Computed values

amorphous GeO2, reaction Ge-O + NH3 → Ge-NH2 + H-O of one molecule with one Ge-O bond, at one 1.76 Å bond picked for a low product, with the attacked Ge bonded to 4 O, and the leaving O to 2 Ge at an angle of 142° to the bond by PBE0-D3(BJ) on r2SCAN+rVV10 geometries (remark: the same calculation in r2SCAN+rVV10 missed its lab check on reaction energies; a learned potential made the glass) → ΔrE relative to the infinitely separated molecule and glass, negative if exoergic -0.80 eV
Co at the Σ3(112)[11̄0] symmetric tilt GB in fcc Rh, substituting for Rh, 1.41 solute atoms per nm² by LDA + Landauer transport (remark: the same calculation in r2SCAN missed its lab check on pure metals' clean boundaries; what a magnetic solute adds depends strongly on the functional; may not be converged) → AR_↑ 0.783 fΩ m², specific resistance, ↓ spin channel only 0.808 fΩ m²